First-principles data

Calculations on Ti-site Re (Re$_{\mathrm{Ti}}$) in rutile (TiO$_{2}$) (total magnetic moment 3 μB for q = 0 and 4 μB for q = -1) with DD-r2SCAN (remark: the spin is unsure; depends on the cell's size; the host also self-traps holes; from an extrapolated curve; such barriers missed their lab check, and real ones can be far lower) yield a classical capture barrier from the configuration-coordinate curves (hole capture at charge -1) of 1.71 eV and a Marcus capture barrier (hole capture at charge -1) of 1.87 eV.
Calculations on Sb on Zn's site in wurtzite ZnO (space group P63mc) (net spin 0 μB at charge +3 and 1 μB at charge +2, in a metastable form at charge +3) with HSE06 (remark: one charge is never the lowest (negative U); from an extrapolated curve; such barriers missed their lab check, and real ones can be far lower) yield a classical capture barrier from the configuration-coordinate curves (electron capture at charge +3) of 0.12 eV, a Marcus capture barrier (electron capture at charge +3) of 0.06 eV and a Marcus capture barrier (hole capture at charge +2) of 0.03 eV.
Calculations on a defect pair of C-site O and a C vacancy (O$_{\mathrm{C}}$–V$_{\mathrm{C}}$) in 4H-SiC (C h site and C k site, spin polarization 0 μB at q=0, 1 μB at q=-1, metastable atomic arrangement at q=0) with DD-r2SCAN (remark: from an extrapolated curve; such barriers missed their lab check, and real ones can be far lower) yield a classical capture barrier from the configuration-coordinate curves (electron capture at charge 0) of 0.00 eV.
With HSE06, we obtain for B on Si's site next to Si on N's site in β-Si3N4 (space group P63/m) (on the N site with 3 Si neighbours at a mean 1.73 Å, net spin 1 μB at charge +1 and 0 μB at charge 0) (remark: the same atoms are lower as another defect; from an extrapolated curve; such barriers missed their lab check, and real ones can be far lower) a classical capture barrier from the configuration-coordinate curves (electron capture at charge +1) of 2.39 eV.